| Crystal | Space group | Case | Theory | Remark | Result |
|---|---|---|---|---|---|
| ordered GeS0.5Se0.5 | P3m1 | substitutional Cl on the S site (Cl(S)) (site 1 of 3), 1-in-12 replacement | DFT (r2SCAN) | doubtful: it includes the strain energy of another functional's geometry | substitutional energy 0.4 eV |
| Cu6Ba3Si2Ge | C2/m | - | DFT (r2SCAN) | - | calculated density 5.937 g/cc; mean nearest-neighbour (NN) spacing 2.616 angstrom; a-axis lattice constant 7.260 angstrom; lattice parameter b 12.57 angstrom; c-axis lattice parameter 6.151 angstrom; angle β between the conventional lattice vectors a and c 113.2 deg |
| Na2K3RbAs2 | P3m1 | - | PET-OMat-S (machine-learned potential) | - | elastic constant C44 8.67 GPa; polycrystalline Poisson's ratio ν (Hill average) 0.242; longitudinal wave velocity of the polycrystalline aggregate 3.265 km s⁻¹; transverse wave speed cT in a polycrystalline solid 1.905 km s⁻¹; elastic-constant Debye temperature TD 192.9 K |
| Ti5NaSe8 | C2/m | neutral vacant Se site (Vac(Se)) (site 4 of 4), 28 atoms per supercell, pure elements as reference | r2SCAN-L | doubtful: it includes the strain energy of another functional's geometry | formation energy E_f 3.0 eV |